Calculated properties

At the PET-MAD-S 1.6 (machine-learned potential) level, GeSiO4 (C2) (-2% biaxial strain in the (001) plane) shows an energy relative to the unstrained cell of 2.831 meV/atom and a mean in-plane stress, positive in tension of -1.490 GPa.

According to PET-OMAD-S (machine-learned potential), HgCdSTe (R3m) (-0.75% biaxial strain in the (10-10) plane) has an energy relative to the unstrained cell of 0.738 meV/atom and a mean in-plane stress, positive in tension of -0.527 GPa.

At the PET-MAD-S 1.6 (machine-learned potential) level, NaMo6Se8 (R-3) (-2.4% biaxial strain in the (0001) plane) shows an energy relative to the unstrained cell of 4.749 meV/atom and a mean in-plane stress, positive in tension of -1.516 GPa.

At the PBE level, tetragonal ordered Mg<sub>0.5</sub>Zn<sub>0.5</sub>F<sub>2</sub> (P-42<sub>1</sub>m) (-1% biaxial strain in the (001) plane) shows an energy relative to the unstrained cell of 1.319 meV/atom and a mean in-plane stress, positive in tension of -1.500 GPa.

According to PBEsol, orthorhombic Au<sub>2</sub>Ag<sub>7</sub>Sn<sub>3</sub> (Amm2) (+2.4% shear strain between [010] and [100]) has an energy relative to the unstrained cell of 0.007 meV/atom and a shear stress of -0.086 GPa.

At the PBE+D3(BJ) level, rhombohedral ordered In<sub>0.5</sub>Ga<sub>0.5</sub>Se (R3m) (-1.6% biaxial strain in the (0001) plane) shows an energy relative to the unstrained cell of 4.126 meV/atom and a mean in-plane stress, positive in tension of -1.530 GPa.

At the PBE level, monoclinic YSc<sub>2</sub>In<sub>3</sub>N<sub>6</sub> (Cm) (-1.2% biaxial strain in the (001) plane) shows an energy relative to the unstrained cell of 3.324 meV/atom and a mean in-plane stress, positive in tension of -3.589 GPa.

At the PET-OMat-S+D3(BJ) (machine-learned potential) level, hexagonal Si<sub>3</sub>As<sub>3</sub>N (P6<sub>3</sub>/m) (+3% biaxial strain in the (0001) plane, other dimensions held) shows an energy relative to the unstrained cell of 15.97 meV/atom and a mean in-plane stress, positive in tension of 4.062 GPa.

At the CHGNet 0.3.0 (machine-learned potential) level, BaCdAs2O7 (P-1) (-1.5% biaxial strain in the (001) plane) shows an energy relative to the unstrained cell of 1.882 meV/atom and a mean in-plane stress, positive in tension of -1.254 GPa.

At the PET-OMat-S (machine-learned potential) level, A15 Ta<sub>3</sub>Au (+1.5% biaxial strain in the (001) plane) shows an energy relative to the unstrained cell of 8.553 meV/atom and a mean in-plane stress, positive in tension of 4.939 GPa.

According to MEAM (force field), orthorhombic Co<sub>7</sub>Cu<sub>3</sub> (Amm2) (+1% uniaxial strain along [010]) has an energy relative to the unstrained cell of 0.740 meV/atom and a uniaxial stress, positive in tension of 2.051 GPa.

At the PBE level, trigonal ordered In<sub>0.5</sub>Ga<sub>0.5</sub>Sb (P3m1) (+3% shear strain between [11-20] and [1-100]) shows an energy relative to the unstrained cell of 2.052 meV/atom and a shear stress of 0.648 GPa.

According to PET-OMat-S (machine-learned potential), cuprite Cu<sub>2</sub>O (+1.5% biaxial strain in the (001) plane) has an energy relative to the unstrained cell of -0.419 meV/atom and a mean in-plane stress, positive in tension of -0.229 GPa.

At the PBEsol level, orthorhombic BaSi (Cmcm) (-3% biaxial strain in the (001) plane) shows an energy relative to the unstrained cell of 14.03 meV/atom and a mean in-plane stress, positive in tension of -2.689 GPa.

At the r²SCAN+D4 level, trigonal Al<sub>4</sub>Te<sub>2</sub>SeS (P3m1) (+3% biaxial strain in the (0001) plane) shows an energy relative to the unstrained cell of 15.41 meV/atom and a mean in-plane stress, positive in tension of 2.886 GPa.

At the PBEsol level, rhombohedral ordered Sc<sub>0.6</sub>Al<sub>0.4</sub>N (R-3m) (+2.4% biaxial strain in the (0001) plane, other dimensions held) shows an energy relative to the unstrained cell of 19.52 meV/atom and a mean in-plane stress, positive in tension of 12.66 GPa.